Crystal	Symmetry	Method	Result	experiment
monoclinic Sr$_{2}$Ac$_{3}$PaN$_{6}$	C2/m	hybrid DFT (HSE06)	calculated E$_{g}$ (direct) 1.47 eV; bandgap calculated with spin–orbit coupling (SOC) 1.21 eV; calculated lowest direct energy gap with spin–orbit effects 1.21 eV	-
rhombohedral Bi$_{6}$MnTe$_{10}$	R$\bar{3}$m	hybrid DFT (HSE06)	calculated E$_{g}$ (direct) 0.91 eV	-
LaTeCl	P4/nmm	hybrid DFT (HSE06)	calculated E$_{g}$ (direct) 1.20 eV; bandgap calculated with spin–orbit coupling (SOC) 0.89 eV; calculated lowest direct energy gap with spin–orbit effects 0.89 eV	-
orthorhombic BaZn(CN$_{2}$)$_{2}$	Pbca	hybrid DFT (HSE06)	calculated E$_{g}$ (direct) 5.09 eV; bandgap calculated with spin–orbit coupling (SOC) 4.99 eV	-
monoclinic BaPuO$_{2}$(TeO$_{3}$)$_{2}$	C2/m	r²SCAN+rVV10	calculated E$_{g}$ (direct) 1.48 eV; bandgap calculated with spin–orbit coupling (SOC) 1.25 eV	-
monoclinic CsZrBS$_{4}$	P2$_{1}$/m	hybrid DFT (HSE06)	calculated E$_{g}$ (direct) 2.15 eV; bandgap calculated with spin–orbit coupling (SOC) 2.04 eV	-
rhombohedral La$_{6}$AmO$_{12}$	R$\bar{3}$	hybrid DFT (HSE06)	calculated E$_{g}$ (direct) 1.99 eV	-
monoclinic Cs$_{3}$Na$_{2}$NpS$_{6}$	C2/m	r²SCAN+rVV10	calculated E$_{g}$ (direct) 0.50 eV; bandgap calculated with spin–orbit coupling (SOC) 0.35 eV	-
rhombohedral LaUO$_{4}$	R$\bar{3}$m	hybrid DFT (HSE06)	calculated E$_{g}$ (direct) 2.95 eV	-
orthorhombic Ba$_{3}$SrGe$_{2}$	Ibam	DFT (r2SCAN)	calculated E$_{g}$ (direct) 0.11 eV	-
trigonal CeTh$_{2}$O$_{6}$	P$\bar{3}$m1	hybrid DFT (HSE06)	calculated E$_{g}$ (direct) 3.61 eV; bandgap calculated with spin–orbit coupling (SOC) 3.40 eV; calculated lowest direct energy gap with spin–orbit effects 3.46 eV	-
hexagonal MoN$_{2}$	P6$_{3}$/mmc	hybrid DFT (HSE06)	calculated E$_{g}$ (direct) 1.58 eV; bandgap calculated with spin–orbit coupling (SOC) 1.51 eV; calculated lowest direct energy gap with spin–orbit effects 1.51 eV	-
K2Li2SnTe4	Fmm2	hybrid DFT (HSE06)	calculated E$_{g}$ (direct) 1.93 eV; bandgap calculated with spin–orbit coupling (SOC) 1.56 eV; calculated lowest direct energy gap with spin–orbit effects 1.82 eV	-
CaIn2S4	P4122	hybrid DFT (HSE06)	calculated E$_{g}$ (direct) 1.93 eV; bandgap calculated with spin–orbit coupling (SOC) 1.90 eV	CaIn2S4 (Fd-3m): band gap = 1.98 eV
C10H24N2O4	C2/m	hybrid DFT (HSE06)	calculated E$_{g}$ (direct) 5.44 eV; bandgap calculated with spin–orbit coupling (SOC) 5.36 eV	-
trigonal LiMnAlF$_{6}$	P$\bar{3}$1c	hybrid DFT (HSE06)	calculated E$_{g}$ (direct) 6.79 eV	-
monoclinic CuZn$_{3}$O(PO$_{4}$)$_{2}$	C2/m	DFT (r2SCAN)	calculated E$_{g}$ (direct) 1.29 eV	-
rhombohedral TlCaSeBr	R3m	hybrid DFT (HSE06)	calculated E$_{g}$ (direct) 3.23 eV; bandgap calculated with spin–orbit coupling (SOC) 2.80 eV; calculated lowest direct energy gap with spin–orbit effects 3.06 eV	-
tetragonal Rb$_{4}$CrS$_{4}$	P4$_{2}$/nmc	hybrid DFT (HSE06)	calculated E$_{g}$ (direct) 2.45 eV	-
rhombohedral Rb$_{5}$CuP$_{2}$	R$\bar{3}$m	hybrid DFT (HSE06)	calculated E$_{g}$ (direct) 1.84 eV; bandgap calculated with spin–orbit coupling (SOC) 1.53 eV	-
monoclinic C$_{14}$H$_{8}$AuFeN$_{7}$	C2/m	hybrid DFT (HSE06)	calculated E$_{g}$ (direct) 2.93 eV; bandgap calculated with spin–orbit coupling (SOC) 2.82 eV; calculated lowest direct energy gap with spin–orbit effects 2.91 eV	-
triclinic In$_{2}$Ti$_{3}$S$_{6}$	P$\bar{1}$	hybrid DFT (HSE06)	calculated E$_{g}$ (direct) 0.61 eV	-
CeMnI6	P-31m	hybrid DFT (HSE06)	calculated E$_{g}$ (direct) 1.57 eV; bandgap calculated with spin–orbit coupling (SOC) 1.36 eV	-
monoclinic PaS$_{2}$Br$_{2}$	C2/m	r²SCAN+rVV10	calculated E$_{g}$ (direct) 0.24 eV; bandgap calculated with spin–orbit coupling (SOC) 0.16 eV	-
C20H16Cl2O4S2	P-1	hybrid DFT (HSE06)	calculated E$_{g}$ (direct) 4.22 eV; bandgap calculated with spin–orbit coupling (SOC) 4.13 eV	-
trigonal AgScTe$_{2}$	P$\bar{3}$m1	hybrid DFT (HSE06)	calculated E$_{g}$ (direct) 1.66 eV; bandgap calculated with spin–orbit coupling (SOC) 0.51 eV; calculated lowest direct energy gap with spin–orbit effects 1.34 eV	-
MgHgTe2	R3m	GW (G₀W₀@r²SCAN)	calculated E$_{g}$ (direct) 1.19 eV; Z factor at the valence band edge 0.74; quasiparticle renormalization factor Z at the CBM 0.76; bandgap calculated with spin–orbit coupling (SOC) 0.96 eV; calculated lowest direct energy gap with spin–orbit effects 0.96 eV	-
Ca3TeO6	P21/c	GW (G₀W₀@r²SCAN)	calculated E$_{g}$ (direct) 6.64 eV; Z factor at the valence band edge 0.78; quasiparticle renormalization factor Z at the CBM 0.83; bandgap calculated with spin–orbit coupling (SOC) 6.34 eV; calculated lowest direct energy gap with spin–orbit effects 6.64 eV	-
AuGaI3Br	P1	hybrid DFT (HSE06)	calculated E$_{g}$ (direct) 3.19 eV; bandgap calculated with spin–orbit coupling (SOC) 2.93 eV; calculated lowest direct energy gap with spin–orbit effects 3.11 eV	-
orthorhombic CoC$_{4}$N$_{6}$	Pnnm	hybrid DFT (HSE06)	calculated E$_{g}$ (direct) 4.06 eV	-
monoclinic RbCoFeCl$_{6}$	C2	hybrid DFT (HSE06)	calculated E$_{g}$ (direct) 2.84 eV	-
Ba3Te2Se	P-3m1	hybrid DFT (HSE06)	calculated E$_{g}$ (direct) 2.71 eV; bandgap calculated with spin–orbit coupling (SOC) 2.06 eV; calculated lowest direct energy gap with spin–orbit effects 2.48 eV	-